rev-vdW-DF2 gives hfac adsorbed on Ir(111) (hfac: hexafluoroacetylacetonate) a shortest O–Ir bond length between adsorbate and surface of 2.04 angstrom, a shortest C–Ir bond length between adsorbate and surface of 2.09 angstrom, a largest O-C bond length inside the adsorbate of 1.43 angstrom, a largest C-C bond length inside the adsorbate of 1.54 angstrom and a largest C-F bond length inside the adsorbate of 1.36 angstrom.